DFT results

Compound; Space group; Method; Calculated E_gap [eV]
magnesium hexafluorotitanate (MgTiF6); R-3; GW (G₀W₀@PBE); 8.85